r2SCAN molecular dynamics gives the recoil ejection of HfCl from the surface of a-HfO2 with OH at 6.7 per nm², then chlorine-substituted (Cl for OH, 6.7 per nm²) (kick along the outward normal to the group HfCl as a whole, which has 2 Hf-O and 3 Hf-Cl bonds to the surface and whose Hf lies 2.37 Å below the highest atom, 1.19 nm² cell at 0 K, one trajectory after a recoil of 15.26 eV, the departing fragment being the kicked atoms with any ligands that hung on them, less any that have broken away) (remark: a learned potential made the glass) a Δz_frag at t = 15.14 fs of 0.55 Å, a Δz_frag at t = 31.43 fs of 1.08 Å, a Δz_frag at t = 48.28 fs of 1.54 Å, a Δz_frag at t = 68.64 fs of 2.01 Å, a Δz_frag at t = 95.64 fs of 2.52 Å and a Δz_frag at t = 126.54 fs of 3.01 Å.
r2SCAN molecular dynamics gives the recoil ejection of AlF2 from the surface of amorphous Al2O3 bearing OH, reconstructed and then loaded with 1.8 HF per square nanometre (kick along the outward normal to the group AlF2 as a whole, which has 2 Al-O bonds to the surface and whose Al lies 1.68 Å below the highest atom, 1.11 nm² cell at 0 K, one trajectory after a recoil of 18.77 eV, the departing fragment being the kicked atoms with any ligands that hung on them, less any that have broken away) (remark: may be off, as the trajectory didn't conserve energy well; a learned potential made the glass) a Δz_frag at t = 7.25 fs of 0.53 Å, a Δz_frag at t = 14.61 fs of 1.05 Å, a Δz_frag at t = 22.21 fs of 1.54 Å, a Δz_frag at t = 30.25 fs of 2.01 Å, a Δz_frag at t = 40.46 fs of 2.56 Å and a Δz_frag at t = 50.96 fs of 3.05 Å.